Simulation summary

When Mn₃B₄ [Immm] is calculated with PBE, the net magnetization is 0.30 μB per atom.

We ran r²SCAN on CuZn2AlS4 [I-4] (temperature: 300) and found that its r2SCAN Boltzmann-transport lattice thermal conductivity κ_l along the best-conducting direction at room temperature is 12.68 W m⁻¹ K⁻¹, its lattice thermal conductivity along the least conductive direction at room temperature (BTE, r2SCAN) is 12.41 W m⁻¹ K⁻¹, its anisotropy factor κ_lat(max)/κ_lat(min) at room temperature from the BTE with the r2SCAN meta-GGA is 1.02, its κ_L (avg., isotopically pure, 300 K, r2SCAN-BTE) is 12.65 W m⁻¹ K⁻¹, its mean ratio of phonon line width to phonon frequency at room temperature (DFT-BTE, r2SCAN) is 2.1 % and its thermal-conductivity-weighted median phonon mean free path at room temperature from r2SCAN BTE calculations is 351.4 nm.

When Li₂GeWO₆ [R3] is calculated with HSE06, the calculated E_g is 4.35 eV.

We ran PBEsol on Mg₂IrH₂ [Cmcm] and found that its volume per atom is 13.0 A^3/atom.

We ran r²SCAN on Na₃AgBr₄ [Pm3̄m] (remark: without LO-TO splitting) and found that its maximum zone-center phonon frequency (no LO-TO splitting) is 163 cm^-1.

When K₃Ni₂P₂ [C2/m] is calculated with r²SCAN+rVV10, the saturation magnetization is 0.00 T, the abs(P(E_F)) is 0.0 % and the energy by which FM order is favored over the best competing order is -10 meV per magnetic atom.

When K2Ta2WO9 [P3] is calculated with r²SCAN, the formation energy per atom is -2.75 eV/atom.

We ran r²SCAN on ZrNiPt2 [I4/mmm] and found that its lowest principal value of ρ_e-ph at room temperature from the r2SCAN functional is 14.75 μΩ·cm, its ratio of the largest to the smallest principal resistivity calculated with r2SCAN is 1.04, its electrical resistivity due to phonon scattering at 77 K, calculated with Ziman's formula and the r2SCAN functional is 2.67 μΩ·cm, its temperature coefficient of the phonon-limited resistivity at room temperature in r2SCAN is 0.35 % per K, its Drude relaxation time at room temperature is 18.8 fs and its plasma energy ħω_p (r2SCAN) is 4.15 eV.